RPBE run on monoclinic SbGaNP in #6 finished: electronic DOS in a window of about ±0.2 eV centered on the Fermi energy = 0.102 states/eV per atom
PBEsol run on AgGaV2O6 in P4/mmm finished: electronic DOS in a window of about ±0.2 eV centered on the Fermi energy = 0.305 states/eV per atom
PBEsol run on Fe2CoPt in Cmcm finished: electronic DOS in a window of about ±0.2 eV centered on the Fermi energy = 0.804 states/eV per atom, spin polarisation near the Fermi level = -53.02 %, maximum atom-resolved spin moment = 2.673 μB
r2SCAN+rVV10 run on rhombohedral CuScAsCl in #160, at the lattice parameters of CuAlAsCl finished: electronic DOS in a window of about ±0.2 eV centered on the Fermi energy = 0.538 states/eV per atom